{"formula": "a free-standing (101) film of 8 cation layers cut from polar orthorhombic (Pca21) HfO2", "case": "polar axis c, with 3 H2O taken up on each face per 36 Å² cell", "xc": "one-shot HSE06 on r²SCAN+rVV10 orbitals and geometries", "remark": "the same calculation in r2SCAN+rVV10 missed its lab check; includes the effect of the field from its faces' net charge; it may have no barrier to the lower form; only metastable", "binding energy per adsorbed H₂O relative to the pristine film (negative for favorable binding) [eV]": -1.285}
{"formula": "InGaZnO4", "sg": "P2/m", "case": "Li on Zn's site next to a vacancy of In, with its cations ordered, on the In site with 6 O neighbours at a mean 2.19 Å, net spin 3 μB at charge +1 and 2 μB at charge 0", "xc": "DFT-HSE06", "remark": "the same atoms are lower as another defect; from an extrapolated curve; such values missed their lab check", "reorganisation energy λ for q = +1, starting at the q = 0 equilibrium geometry [eV]": 0.82, "HR factor, q = +1, starting at the q = 0 geometry": 25}
{"formula": "a-SiO₂ with 1.4 free OH/nm²", "case": "ligand transfer O* + CCl4 → O-CCl3* + Cl*, which hands Cl to a top Si atom (originally bonded to 4 O), 1.45 nm² surface cell", "xc": "HSE06-D3(BJ)//r²SCAN+rVV10 with a ωB97M-V cluster correction", "remark": "not checked against measurements; one patch of a glass that a learned potential made; the saddle may be that of another motion; the site is in a strained three-membered ring; the surface is metastable, as it has a lower form", "activation energy E_a, referenced to the adsorbed state [eV]": 2.54, "E_TS relative to the separated reactants [eV]": 1.93, "activation energy of the reverse reaction [eV]": 3.66, "overall activation energy, taken as the largest climb from any state to a later one [eV]": 2.54}
{"formula": "O-decorated hcp Ru (10 -9 -1 7)/(5 -11 6 7) 22° asymmetric GB", "case": "lowest-energy configuration found, 3.37 solute atoms/nm²", "xc": "r²SCAN + Landauer transport", "remark": "this method missed its lab check on pure metals' clean boundaries; a lower structure may exist", "RA_doped − RA_clean [fΩ m²]": 0.136, "areal resistance [fΩ m²]": 0.798, "electron reflection coefficient R (mean), (10 -9 -1 7) side incidence [%]": 55.4, "electron reflection coefficient R (mean), (5 -11 6 7) side incidence [%]": 56.4, "Landauer conductance per unit cross-sectional area [×10¹⁵ S/m²]": 0.7006}